Within r2SCAN, Ba2Zn6Si3 in P-62m is found to have an average Bader volume of Ba of 25.4 Å³, an average Bader volume of Zn of 17.6 Å³ and an average Bader volume of Si of 23.9 Å³. Within r2SCAN+U, CoFeCrO4 in P41, no. 76 is found to have an average Bader volume of Co of 8.6 Å³, an average Bader volume of Fe of 9.6 Å³, an average Bader volume of Cr of 7.4 Å³ and an average Bader volume of O of 11.8 Å³.